compound & space group & case & method & result \\
\hline
trigonal Nb$_2$ZrK$_3$O$_9$ & P$\bar{3}$m1 & Sb$_{Nb}$ center, sublattice concentration 1/6 & GGA-PBEsol & near-Fermi-level density of states (DOS, window half-width ≈ 0.4 eV) 0.390 states/eV per atom \\
1T-ZrS$_2$ & - & - & PET-OMat-S+D3(BJ) (machine-learned potential) & elastic stiffness constant C$_{44}$ 14.12 GPa; Hill-averaged Poisson ratio 0.227 \\